First-principles data

aqueous-phase [Ge(OH)5]−, trigonal bipyramidal, singlet | ωB97M-V/SMD//B3LYP-D4 with no outer waters | lowest Wiberg bond order from Ge to hydroxide 0.57 | highest Wiberg bond order from Ge to hydroxide 0.68